GGA-PBEsol run on Ga3P2Sb (Imm2) finished: formation energy per atom = -0.27 eV per atom